Simulation summary

Task: estimate the HSE result for a (110) slab of Ag-Cu compound AgCu4 [No. 139] (d_slab = 7.5 Å).
Answer: computed bandgap 0.00 eV

Q: What does GGA-PBEsol give for a (100) film of BaAg2Ge2 (barium silver germanide) (about 9 Å thick, with cadmium in place of the outermost silver)?
A: The computed bandgap is 0.00 eV.